{"formula": "a shorted capacitor of polar (Pca21) Hf0.5Zr0.5O2 (001) between O-ended RuO2(100) electrodes", "case": "8 cation planes thick, ordered alloy, rutile RuO2 strained to fit the film, abrupt single-domain model, polarization counted from cubic fluorite, with 1/2 H added for each outermost cation at its top interface, polarized toward the top interface", "xc": "r2SCAN+rVV10", "remark": "not checked against measurements", "mean bulk cation–anion polar displacement along the out-of-plane direction [Å]": 0.29}
{"formula": "a shorted capacitor of polar (Pca21) Hf0.5Zr0.5O2 (001) between W(110) electrodes", "case": "8 cation planes thick, ordered alloy, bcc W strained to fit the film, abrupt single-domain model, polarization counted from cubic fluorite, with Pt in place of the metal of the electrode's first plane at its top interface, polarized toward the top interface", "xc": "r2SCAN+rVV10", "remark": "not checked against measurements", "mean bulk cation–anion polar displacement along the out-of-plane direction [Å]": 0.29}